r2SCAN ΔSCF on r2SCAN+rVV10 geometries predicts that a surface Cu atom (bonded to 9 Cu, and to Cl and Ta of the adsorbate; 0.1 Å above the adsorbate-free surface's top heavy atom) beside intact adsorbed TaCl5 on bare Cu(111) surface (coverage 1.14 per nm²) (remark: its lab check passed, but had no case like this) has a Cu 2p3/2 core-level binding energy (CLBE, Fermi-level reference, aligned to one measured peak) of 932.79 eV, a Cu 2p3/2 core-level shift with respect to the substrate line of -0.01 eV, an initial-state part of BE(Cu 2p3/2) − BE(substrate Cu 2p3/2) of 0.01 eV and a final-state (screening) contribution to the Cu 2p3/2 binding energy shift from the substrate line of -0.02 eV.